DFT results

Compound  Space group  Case  Theory  Remark  Result  observed
Ca$_3$GeIn$_2$  #65  -  rev-vdW-DF2  -  ΔH$_f$ -0.55 eV per atom  -
CoGeSi  #216  -  HSE06  doubtful: it includes the strain energy of another functional's geometry  ΔH$_f$ -0.10 eV per atom  -
ClH$_2$I$_3$Lu$_2$  #156  -  HSE06+D3  -  calculated energy gap 4.05 eV  -
FeGePdRh  #216  -  PBEsol  -  ΔH$_f$ -0.20 eV per atom  -
Al$_4$P$_3$Sb  #38  -  HSE06  -  calculated energy gap 0.98 eV  -
Al$_3$As$_3$GaSb  #25  -  MS1  doubtful: the cell isn't fully relaxed  harmonic average of the effective mass of holes over crystal directions 0.219 m_e  -
As$_2$In$_4$PSb  #82  -  HSE06  -  calculated direct band gap 0.451 eV  -
Hf$_4$ScTi  #38  -2.4% (100) biaxial strain  r2SCAN  -  a-axis lattice constant 5.052 angstrom; unit cell dimension b 9.295 angstrom; unit-cell edge length c 5.369 angstrom; crystal density 10.63 g cm⁻³; nearest-neighbor distance averaged over all atoms 3.049 angstrom; smallest first-neighbour distance of hafnium 3.030 angstrom  -
AlInZr$_2$  #139  -  BEEF-vdW  -  density of states N(E) averaged over approximately E$_F$ ± 0.2 eV 0.728 states/eV per atom; mean Fermi velocity ⟨v$_F$⟩ 4.246 10⁵ m/s  -
Hf$_3$ScZr$_2$  #189  -  r2SCAN  -  softest optical mode frequency at q = 0 (negative if unstable) 100.0 cm-1  -
cesium hydrogen difluoride (CsHF$_2$)  #166  -  PBEsol  -  ΔH$_f$ -2.32 eV per atom  CsHF2 (I4/mcm): formation enthalpy = -923.8 kJ/mol (single crystal, 298 K)
MgZnZr  #129  +3.6% (001) biaxial strain  PET-MAD-S 1.6 (machine-learned potential)  without LO-TO splitting  highest phonon wavenumber at q = 0 (without LO–TO splitting) 251 cm-1  -
barium aluminum tantalate (Ba$_2$AlTaO$_6$)  #225  at 15 GPa  HSE06  -  calculated energy gap 4.89 eV  -
Al$_2$MgTe$_4$  #82  -  N12  -  total (electronic + ionic) dielectric constant 9.3  -
BaC$_2$O$_6$Sr  #6  -  MACE-MPA-0 (machine-learned potential)  -  polycrystalline shear modulus in the Voigt-Reuss-Hill approximation 19.36 GPa; polycrystalline Young's modulus (Hill) 51.57 GPa; largest normal-mode wavenumber at the simulation cell's Brillouin-zone center 1414 cm-1; mixing enthalpy with respect to P21/m BaCO$_3$ and P21/m SrCO$_3$ 9.519 meV atom⁻¹; Hill-averaged Poisson ratio 0.332; longitudinal wave velocity of the polycrystalline aggregate 4.525 km s⁻¹  -
NiAuIn2  P-3m1  -  PBEsol+DMFT  -  maximum long-time d-shell magnetic moment in the paramagnetic phase 0.033 Bohr magnetons; maximum short-time (τ = 0) d-shell moment 0.947 Bohr magnetons; quasiparticle mass renormalization 1.112  -
Ag$_2$BeGeO$_4$  #82  -  PBEsol  -  cell volume per atom 11.7 Å³/atom  -
Ti4TaC4  I4/m  -  HSE06  -  cell volume per atom 11.3 Å³/atom  -
Hg$_3$MgTe$_5$Zn  #160  [11$\bar{2}$0] axis strained uniaxially by +1.2%  r2SCAN  -  energy relative to the unstrained structure 0.614 meV atom⁻¹; uniaxial stress σ (positive in tension) 0.484 GPa  -
CdHgMgS$_3$  #115  -  r2SCAN  -  crystal density 4.869 g cm⁻³; nearest-neighbor distance averaged over all atoms 2.502 angstrom; a-axis lattice constant 4.131 angstrom; unit-cell edge length c 17.33 angstrom; mean bond length between the S site and its 4 nearest neighbours 2.521 angstrom  -
germanium carbide (GeC)  #166  +3% (10$\bar{1}$0) biaxial strain  WC  -  cell volume per atom 13.0 Å³/atom  -
GaHfMgZn  #47  using the MgTiZnGa cell parameters  r2SCAN+SOC  -  calculated energy gap 0.00 eV  -
Al$_3$Ga$_5$N$_8$  #156  -  r2SCAN  -  ΔH$_f$ -1.01 eV per atom  -
AgLiMgO2  C2/m  on the lattice of KLiMgO2  SCAN+rVV10  -  calculated direct band gap 0.457 eV  -
CoSiTi  #189  [11$\bar{2}$0] axis strained uniaxially by +2.4%  r2SCAN  -  softest optical mode frequency at q = 0 (negative if unstable) 100.9 cm-1  -
Mg2YAu2  I4/mmm  -  LDA  -  softest optical mode frequency at q = 0 (negative if unstable) 72.76 cm-1  -
columbite titanium dioxide  -  strained +5.4% in shear between [001] and [100]  PBEsol+DMFT  -  maximum long-time d-shell magnetic moment in the paramagnetic phase 0.024 Bohr magnetons; maximum short-time (τ = 0) d-shell moment 1.157 Bohr magnetons  -
In2Al2NSb3  P3m1  -  r2SCAN  without LO-TO splitting  highest phonon wavenumber at q = 0 (without LO–TO splitting) 513 cm-1  -
AgScI4  I-4  at 3 GPa  r2SCAN  -  cell volume per atom 35.4 Å³/atom  -
cobalt distannide (CoSn$_2$)  #225  -  LDA  -  density of states N(E) averaged over approximately E$_F$ ± 0.4 eV 0.547 states/eV per atom  -
Ag$_2$Al$_2$CuPt  #5  using the Ir$_2$PtCuAl$_2$ cell parameters  HSE06  -  density of states N(E) averaged over approximately E$_F$ ± 0.2 eV 0.192 states/eV per atom  -
half-Heusler GeIrNb  -  [111] axis strained uniaxially by -3%  PBEsol  -  energy relative to the unstrained structure 13.30 meV atom⁻¹; uniaxial stress σ (positive in tension) -7.905 GPa  -